Calculated properties

Bi2PtNi [P-3m1, No. 164]
functional: DFT-LDA
density of states N(E) averaged over approximately EF ± 0.2 eV: 0.532 states/eV per atom
average Fermi velocity: 7.602 10⁵ m/s

Ga5P2As2Sb [I-4m2, No. 119]
functional: GFN1-xTB (tight binding)
remark: without LO-TO splitting
highest-frequency Γ mode without LO–TO splitting: 319 1/cm

SnMn2S4 [Cmmm, No. 65], [010], [100] shear strain component = +2.25%
functional: MACE-MPA-0 (machine-learned potential)
frequency of the lowest Γ-point optical mode (negative values denote imaginary frequencies): 71.19 1/cm

Ba3S2Te [P-3m1, No. 164]
functional: PBEsol+D3(BJ)
mean atomic volume: 34 Å³/atom

AlCr [Pm-3m, No. 221]
functional: GGA-PBEsol
remark: not the ground state
computed band gap: 0.0 eV

Ni2La2ON3 [Fmmm, No. 69]
functional: GGA-PBEsol
mean atomic volume: 13 Å³/atom

Sc3SiC [Pm-3m, No. 221]
functional: r2SCAN meta-GGA
frequency of the lowest Γ-point optical mode (negative values denote imaginary frequencies): 178.2 1/cm

ordered Sr0.8Ca0.2Te [I4/mmm, No. 139]
functional: HSE06 hybrid DFT
lattice constant a: 4.697 Å
c: 33.14 Å
ρ_calc: 4.672 g/cm^3
average nearest-neighbor distance ⟨dNN⟩: 3.279 Å

zinc-blende SiGe [F-43m], +3.6% biaxial strain in the (111) plane
functional: WC
mean atomic volume: 23 Å³/atom

MgCoO2 [P4/mmm]
functional: LDA+SOC
remark: not the ground state
density of states N(E) averaged over approximately EF ± 0.2 eV: 1.097 states/eV per atom
largest on-site spin moment: 1.966 Bohr magnetons
magnitude of the largest atomic orbital magnetic moment: 0.156 Bohr magnetons

Sn3Se2I2 [C2/m, No. 12]
functional: HSE06 hybrid DFT
average distance d_avg from Se to the 5 nearest atoms: 2.957 Å

ordered CdS0.75Se0.25 [I4/mmm, No. 139], -1% axial strain in the [100] direction
functional: r²SCAN-L
computed minimum vertical band gap: 1.149 eV